Simulation summary

## a-InGaZnO (In:Ga:Zn = 2:3:1), O atom (neighbours Ga at 1.87 Å (which has 6 O), In at 2.08 Å (6 O), In at 2.12 Å (5 O); 3.84 Å from the defect) at an O vacancy (charge +2; the missing O was bonded to 2 In and 2 Zn; nearest metals In at 1.8 Å, Zn at 2.0 Å, Zn at 2.3 Å, In at 3.0 Å and Ga at 3.3 Å), broadening of 1 eV, energy axis shifted so the ZnO peak matches experiment
r2SCAN with half a core hole results
remark: such values missed their lab check; a learned potential made the glass
peak energy of the O K-edge absorption (5th of 5 peaks): 546.1 eV

## amorphous In-Zn oxide (In:Zn = 5:1), O atom (neighbours Zn at 1.88 Å (which has 4 O), In at 2.02 Å (5 O), In at 2.08 Å (6 O); 3.49 Å from the defect) at an O vacancy (charge +2; the missing O was bonded to 4 In; nearest metals In at 2.3 Å, In at 2.7 Å, In at 2.7 Å, In at 2.9 Å and In at 3.5 Å), 1 eV broadening, energy scale calibrated to ZnO's measured peak
LAK with a full core hole on r2SCAN geometries results
remark: such values missed their lab check; a learned potential made the glass; includes a lasting rearrangement of the glass
peak energy of the O K-edge absorption (5th of 5 peaks): 546.9 eV

## a-InGaZnO (In:Ga:Zn = 3:1:1), O atom (neighbours In at 2.10 Å (which has 5 O), In at 2.12 Å (5 O), In at 2.16 Å (6 O)), quenched sample no. 8, free of defects, convolved with a 1 eV broadening function, energies calibrated on the observed peak of ZnO
r2SCAN with a full core hole results
remark: such values missed their lab check; a learned potential made the glass
peak energy of the O K-edge absorption (5th of 5 peaks): 542.6 eV

## amorphous In-Ga-Zn oxide (In:Ga:Zn = 1:1:2), O atom (neighbours Zn at 1.89 Å (which has 4 O), Zn at 1.91 Å (4 O), In at 2.03 Å (6 O)), defect-free, quenched sample 5, 1 eV broadening, energy scale calibrated to ZnO's measured peak
r2SCAN with half a core hole results
remark: such values missed their lab check; a learned potential made the glass
peak energy of the O K-edge absorption (5th of 6 peaks): 542.8 eV
peak energy of the O K-edge absorption (6th of 6 peaks): 545.2 eV